Computed values

CuErBaSe3 [Cmcm] / r2SCAN+rVV10 and r2SCAN / strongest infrared line 133 cm-1 / strongest infrared line's intensity 360 km/mol / total infrared intensity 1115 km/mol / highest polar longitudinal frequency 215 cm-1
YBaSi4N7 [P6_3mc] / r2SCAN / static dielectric constant 12.4